Simulation summary

Formula & Symmetry & Theory & Result \\
\hline
Sr$_{3}$Pd$_{3}$In$_{8}$ & Immm & r2SCAN & plasma frequency 3.39 eV; rms Fermi velocity 5.96 ×10⁵ m/s; resistivity times mean free path 26.9 ×10⁻¹⁶ Ω m²; lowest plasma frequency 3.02 eV; highest plasma frequency 3.83 eV; resistivity times mean free path along best axis 19.8 ×10⁻¹⁶ Ω m² \\
Y$_{2}$ZrO$_{5}$ & Pnma & r2SCAN & field gradient Vzz (Y) 6.20 ×10²¹ V/m²; field gradient's asymmetry (Y) 0.68; field gradient Vzz (Zr) -6.98 ×10²¹ V/m²; field gradient's asymmetry (Zr) 0.20; quadrupole coupling size (Zr) 29.7 MHz; highest NQR line (Zr) 8.84 MHz \\